Simulation summary

Within DFT (PBEsol), a neutral Hf-on-Ti antisite in HfTiN2 [P63/mmc] (32-atom cell, from the pure elements) is found to have a defect formation energy of 0.00 eV. Within DFT (PBEsol), neutral interstitial yttrium in YW4O12 [I4/mmm, no. 139] (supercell size: 34 atoms, reference: pure elements) (remark: doubtful) is found to have a defect formation energy of -3.46 eV.